Task: estimate the PET-MAD-S 1.6 (machine-learned potential) result for a neutral tellurium-on-sulfur antisite defect (site 1 of 4) in HfSnS2Te2 in #156 (36-site supercell, all Δμ = 0 relative to the elemental phases) (remark: doubtful: it includes the strain energy of another functional's geometry).
Answer: formation energy E_f 1.05 eV

Q: What does PBEsol give for a neutral F interstitial in MgPbSe2 in P-1 (32-atom cell, from the pure elements)?
A: The formation energy E_f is -2.69 eV.

Task: estimate the SevenNet-0 (machine-learned potential) result for a neutral Au vacancy in HfAuAg in I4mm (27-atom cell, from the pure elements).
Answer: formation energy E_f 2.11 eV

Q: What does PBEsol give for a neutral nickel-on-silicon antisite defect in HfNi4Si2 in #136 (28-site supercell, all Δμ = 0 relative to the elemental phases)?
A: The formation energy E_f is 2.08 eV.

Task: estimate the r²SCAN result for a neutral missing phosphorus atom (site 1 of 2) in La6As2P3Se in #2 (36-site supercell, all Δμ = 0 relative to the elemental phases).
Answer: formation energy E_f 4.26 eV

Task: estimate the WC result for a neutral zirconium-on-hafnium antisite defect in HfZrCGe in #187 (32-site supercell, all Δμ = 0 relative to the elemental phases) (remark: doubtful: it includes the strain energy of another functional's geometry).
Answer: formation energy E_f -0.03 eV

Q: What does MACE-MPA-0 (machine-learned potential) give for a neutral Mn vacancy (site 1 of 3) in Nb6Mn5Ru in Immm (24-atom cell, from the pure elements)?
A: The formation energy E_f is 1.75 eV.

Task: estimate the r²SCAN result for a neutral As-on-Ga antisite (site 4 of 4) in Ga8PAs7 in Cmm2 (32-atom cell, from the pure elements).
Answer: formation energy E_f 2.51 eV

Q: What does PET-MAD-S 1.6+D3(BJ) (machine-learned potential) give for a neutral tellurium-on-sulfur antisite defect (site 1 of 2) in Mo3S3SeTe2 in #8 (36-site supercell, all Δμ = 0 relative to the elemental phases)?
A: The formation energy E_f is 1.23 eV.

Q: What does HSE06 give for a neutral tellurium-on-selenium antisite defect in Cd6SSe2Te3 in #25 (24-site supercell, all Δμ = 0 relative to the elemental phases)?
A: The formation energy E_f is 0.33 eV.

Task: estimate the PBEsol result for a neutral missing tin atom (site 1 of 6) in Sn3Ge4 in #8 (supercell of 42 atoms, under germanium-rich conditions) (remark: doubtful: it relaxed to a cell whose proportions differ from the given one's by over 8%).
Answer: formation energy E_f 0.60 eV

Task: estimate the rev-vdW-DF2 result for a neutral missing tantalum atom (site 1 of 5) in Ta5C2N3 in #8 (30-site supercell, all Δμ = 0 relative to the elemental phases) (remark: doubtful: it includes the strain energy of another functional's geometry).
Answer: formation energy E_f 4.16 eV